Calculated properties

- beta-trisilicon tetranitride, complex of a Mg atom occupying a Si lattice site and Si on the N site, on the N site with 3 Si neighbours at a mean 1.73 Å, net spin 1 μB at charge 0 and 0 μB at charge -1, in a metastable form at charge 0: DFT-HSE06 (remark: it has rearranged away from the named sites; such values missed their lab check) 0 K emission peak width (FWHM) for capture of a CBM electron by the 0 charge state 0.51 eV, emission FWHM at 0 K for hole capture in charge state -1 0.52 eV
- baddeleyite (zirconium oxide), complex of an Al atom occupying a Zr lattice site and a Hf atom occupying a Zr lattice site, charge 0, spin 1/2, about C1 symmetry, nucleus: Zr with 7 O at 2.03 to 2.33 Å, 2.33 Å from the atom with the most spin: DD-PBE0 on HSE06 geometries (remark: a lower, rearranged state exists) ⁹¹Zr quadrupole coupling constant CQ -35.0 MHz, Voronoi atomic spin population ρ -0.010 electrons
- the reaction Si2H6* → SiH3SiH2* + H* on Ni-terminated δ-Ni2Si(100) (axes b < a < c) precovered with 2.9 PF3 per nm², 1.05 nm² cell: harmonic transition-state theory on rev-vdW-DF2 (remark: this method missed its lab check on clean surfaces' barriers; the layer rearranges into a higher form than its reference, and a lower one may exist) base-10 logarithm of the per-site reverse rate constant in s⁻¹ at 300 °C and unit coverages 11.4, log10 of the reactive sticking probability at 300 °C, assuming no blocking by the layer 0.0
- gas-phase oxygen transfer TaHCp2 + N2O → TaH(O)Cp2 + N2: transition-state theory with Eckart tunneling on ωB97M-V//ωB97X-D3(BJ) (remark: this method missed its lab check on rates; needs a change of spin, so may be far slower; another path, which needs no crossing of spins, may set the rate; overstated, as the saddle lies below the reactants; strong spin-orbit coupling is left out; a far lower saddle may exist) log₁₀ reaction probability per collision (100 °C, singlet surface, high-pressure limit) -5.5, log₁₀ reaction probability per collision (200 °C, singlet surface, high-pressure limit) -5.5, log₁₀ reaction probability per collision (300 °C, singlet surface, high-pressure limit) -5.5, log₁₀ reaction probability per collision (400 °C, singlet surface, high-pressure limit) -5.5
- m-hafnium dioxide, complex of a La atom occupying a Hf lattice site and a Nb atom occupying a Hf lattice site, charge +2, spin 1, about C1 symmetry, nucleus: Nb with 7 O at 1.87 to 2.27 Å, part of the defect, 7.77 Å from the atom with the most spin: DD-PBE0 on HSE06 geometries (remark: not checked against measurements; the sign means little, as η is near 1) ⁹³Nb quadrupole coupling constant e²Qq/h 74.2 MHz
- the gas-phase protolysis WO(OH)2Cl2 + H2O → WO(OH)3Cl + HCl: ωB97X-D3(BJ) internuclear separation of the reacting W–Cl bond in the first reactant 2.28 angstrom, BO_Mayer(W–Cl) of the reacting bond in reactant 1 1.06, first reactant's Hirshfeld charge on tungsten 0.79 e, bond distance d(H–O) (reactant 2, reacting bond) 0.96 angstrom, Mayer's bond order for the reacting hydrogen-oxygen bond in the second-listed reactant 1.00
- (10-10) facet of LaCl3, reaction La* + 3 Cl* + 3 CH3SH(g) → La vacancy + La(SCH3)3(g) + 3 HCl(g) at a top La atom (originally bonded to 8 Cl), 1.96 nm² cell: ωB97M-V//r²SCAN+rVV10 (remark: r2SCAN+rVV10 missed its lab check on which materials etch) overall ΔE per removed atom 8.10 eV
- amorphous indium gallium zinc oxide with an atomic ratio of In:Ga:Zn = 1:1:2, O atom (bonded to 1 Ga and 3 Zn; 3.50 Å from the defect) at an O vacancy holding one H (charge +1; as H on metal; the missing O was bonded to 2 Ga and 1 Zn; nearest metals Ga at 1.7 Å, Zn at 2.1 Å, Ga at 2.4 Å, Zn at 3.5 Å and Zn at 3.6 Å): DFT-r2SCAN (remark: such values missed their lab check; a learned potential made the glass) ¹⁷O C_Q -3.45 MHz, electric field gradient asymmetry parameter 0.43
- V_O defect in amorphous In-Sb oxide, In/Sb = 5/1, mean over sites, Fermi level at the conduction band minimum, against ½O2: HISS (remark: a learned potential made the glass; not checked against measurements) formation energy of the defect in the +2 charge state 3.43 eV
- Hf-substituted GaN (P63mc, Ga-site dopant fraction 2.78%, dopant concentration 1.2×10²¹ cm⁻³), periodic array of neutral dopants, at the undoped r2SCAN lattice, no spin-orbit coupling: TASK on r²SCAN geometries (remark: the same calculation in HSE06 missed its lab check) rigid-band optical mass m*_opt along c of the undoped crystal at matched electron density 0.409 m₀, Drude effective mass transverse to the c axis of the dopant-free host with the same number of electrons in rigid bands 0.465 m₀
- formation of SiH2CH3* and H* from SiH3CH3* on the Co/Si-terminated CoSi(100) slab with PF3 preadsorbed at a surface density of 4.3 nm⁻², 1.17 nm² cell: r²SCAN+rVV10//rev-vdW-DF2 (remark: not checked against measurements; the slab's lower magnetic state isn't used) reaction energy with each species adsorbed separately 0.02 eV
- heavily doped GaAs (F-43m) with 1.56% substitution of Ga by Ca ([Ca] = 3.4×10²⁰ cm⁻³), periodic array of neutral dopants, at the undoped r2SCAN lattice, no spin-orbit coupling: LAK on r²SCAN geometries (remark: the same calculation in HSE06 missed its lab check) calculated bandgap shift upon doping, measured between the host-like band edges -0.027 eV
- perfect face-centred cubic Cu, pulled normal to (321) at 0 K with the lateral lattice held and no shear, in its smallest cell, which allows no slip: DFT-r2SCAN (remark: not checked against measurements) ideal tensile strength σ_max (peak normal stress) 22.4 GPa
- Co (P63/mmc), step along [0001] on the (10-10) surface, unreconstructed, terrace ending in a close pair of planes, one layer high, from the vicinal (2-1-10) surface with terraces 3.7 Å wide, second lowest-energy edge termination in PBEsol, whose least coordinated atom is Co with 5 neighbours: RPBE on rescaled PBEsol geometries (remark: such dipoles came out smaller than the few measured ones) step-induced dipole moment μ per edge repeat (μ > 0 lowers the work function) 0.298 D
- amorphous indium gallium zinc oxide with an atomic ratio of In:Ga:Zn = 5:1:6, In atom (neighbours O at 2.08, 2.13, 2.17 and 2.27 Å; H at 2.00 Å; nearest metal Zn at 3.01 Å; 2.0 Å from the defect) at an O vacancy holding one H (charge 0; as H on metal; the missing O was bonded to 2 In and 2 Zn; nearest metals In at 1.7 Å, In at 2.1 Å, Zn at 2.5 Å, Zn at 2.7 Å and Zn at 2.9 Å): HSE06 on r²SCAN geometries (remark: a learned potential made the glass; it may ionize in a larger cell; this form is never the stable one in HSE06) local s spin magnetization inside the PAW sphere 0.015 electrons, p-orbital spin population in the atom's PAW sphere 0.021 electrons, d-projected spin population within the atomic PAW sphere 0.009 electrons
- gaseous LaH, name: lanthanum monohydride: G0W0@ωB97X-D3(BJ)//ωB97X-D3(BJ) (remark: not checked against measurements; spin-contaminated) binding energy of occupied level 1, counted from the highest, with levels of like energy grouped 5.6 eV, binding energy of occupied level 2, counted from the highest, with levels of like energy grouped 9.2 eV, binding energy of occupied level 3, counted from the highest, with levels of like energy grouped 26.2 eV